DFT results

HSE06 on r2SCAN geometries predicts that an H atom (neighbours In at 1.85 Å (which has 4 O), In at 2.12 Å (5 O); nearest O at 2.62 and 2.64 Å) at interstitial H (charge -1; as H on metal; nearest metals In at 1.9 Å, In at 2.1 Å, Ga at 3.1 Å, Zn at 3.3 Å and Zn at 3.5 Å) in underdense amorphous InGaZnO₄ of density 5.24 g/cm³ (remark: such values missed their lab check, which had only other elements; a learned potential made the glass; usually not the lowest form at this charge) has a ²H quadrupole coupling constant C_Q of 0.058 MHz and a η (EFG) of 0.07.